## ZrNi4Sn (space group F-43m)
r²SCAN results
rigidity modulus: 70.5 GPa
Young's modulus: 187 GPa